Computed values

post-perovskite magnesium metagermanate, substitutional nickel impurity at the germanium site, 1 in 6 / PBEsol+DMFT / largest lasting moment of a d shell in the paramagnet: 0.000 μB / largest instantaneous moment of a d shell: 1.170 μB
Ti$_2$Ag (space group I4/mmm, #139), substitutional zinc impurity at the titanium site, 1 in 18 / PBEsol+DMFT / largest lasting moment of a d shell in the paramagnet: 0.149 μB / largest instantaneous moment of a d shell: 1.692 μB
VS (vanadium(II) sulfide) (space group P$\bar{6}$m2, #187), neutral interstitial hydrogen atom, 36-atom cell / PBEsol+DMFT / largest lasting moment of a d shell in the paramagnet: 0.297 μB / largest instantaneous moment of a d shell: 1.900 μB
MnCu$_3$Te$_4$ (space group P$\bar{4}$3m, #215), neutral manganese vacancy, 32-atom cell / PBEsol+DMFT / largest lasting moment of a d shell in the paramagnet: 3.632 μB / largest instantaneous moment of a d shell: 3.783 μB
RbFeS2O8 (space group P-3) / PBEsol+DMFT (remark: not the ground state) / largest lasting moment of a d shell in the paramagnet: 4.724 μB / largest instantaneous moment of a d shell: 4.750 μB
V$_3$C (space group Cmcm, #63) / PBEsol+DMFT / largest lasting moment of a d shell in the paramagnet: 0.126 μB / largest instantaneous moment of a d shell: 1.822 μB
TiNi4Cu (space group F-43m) / PBEsol+DMFT / largest lasting moment of a d shell in the paramagnet: 0.094 μB / largest instantaneous moment of a d shell: 1.627 μB
MnNi$_3$Zn$_2$ (space group P4/mmm, #123), substitutional aluminum impurity at the zinc site, 1 in 8 / PBEsol+DMFT / largest lasting moment of a d shell in the paramagnet: 3.618 μB / largest instantaneous moment of a d shell: 3.755 μB
Ba$_3$Fe$_2$SnO$_9$ (space group P4/mmm, #123), neutral oxygen vacancy (site 4 of 4), 30-atom cell / PBEsol+DMFT / largest lasting moment of a d shell in the paramagnet: 4.594 μB / largest instantaneous moment of a d shell: 4.636 μB
Co$_2$Al$_3$ (space group I4/mmm, #139) / PBEsol+DMFT / largest lasting moment of a d shell in the paramagnet: 0.302 μB / largest instantaneous moment of a d shell: 1.334 μB / mass enhancement of the quasiparticles: 1.604
antifluorite dimagnesium germanide (space group Fm$\bar{3}$m, #225), substitutional vanadium impurity at the magnesium site, 1 in 32 / PBEsol+DMFT / largest lasting moment of a d shell in the paramagnet: 3.873 μB / largest instantaneous moment of a d shell: 4.038 μB
Hf2VS6 (space group R-3), sheet, 2 layers / PBEsol+DMFT / largest lasting moment of a d shell in the paramagnet: 1.081 μB / largest instantaneous moment of a d shell: 1.907 μB / mass enhancement of the quasiparticles: 2.023